We ran SevenNet-l3i5 (machine-learned potential) on neutral interstitial copper (Cu(i)) in thortveitite-type In2Si2O7 (33-atom cell, from the pure elements) and found that its E_form is 2.82 eV.

When neutral interstitial hydrogen (H(i)) in cubic AlP (54-atom cell, P-rich) is calculated with PET-OMat-S (machine-learned potential), the E_form is 1.24 eV.

When a neutral B interstitial in RhO2 [P42/mnm] (24-atom cell, O-rich) is calculated with DFT (PBEsol), the E_form is -2.34 eV.

We ran DFT (PBEsol) on a neutral Zn-on-Mg antisite in MgZnSi2N4 [Pc] (32-atom cell, from the pure elements) and found that its E_form is 1.56 eV.

When a neutral arsenic vacancy (VAs) in NaZnAs [P4/nmm, tetragonal] (24-atom cell, from the pure elements) is calculated with revPBE+D3(BJ) (remark: doubtful: it includes the strain energy of another functional's geometry), the E_form is 2.70 eV.

When neutral aluminum on the platinum site (AlPt) in B20 PtAl (32-atom cell, Pt-rich) is calculated with DFT (PBEsol) (remark: doubtful: it includes the strain energy of another functional's geometry), the E_form is 3.97 eV.

We ran DFT (PBEsol) on a neutral B vacancy in NaMgBO3 [C2/c] (36-atom cell, from the pure elements) and found that its E_form is 10.24 eV.

We ran PET-OMat-S (machine-learned potential) on a neutral sulfur vacancy (VS) (site 2 of 3) in α′-Ga2S3 [Cc, monoclinic] (30-atom cell, Ga-rich) and found that its E_form is 1.59 eV.